formula	system	method	remark	Hirshfeld spin moment of Pt [μB]	total magnetization [μB]
one Pt atom on free-standing pristine graphene	at the transition state for passing through	r2SCAN+rVV10	the spin state depends on the k-mesh	0.11	0.95
one Pt atom on free-standing monolayer 1H-MoS2 with Re in place of one Mo	where it lands	r2SCAN+rVV10	the spin state depends on the k-mesh	0.01	1
one Pt atom on a free-standing octahedral (1T) ZrS2 monolayer missing one S atom from the upper face and a nearest S atom from the lower face	at the first-order saddle point of the penetration path	r2SCAN+rVV10	the spin state depends on the k-mesh	0.02	2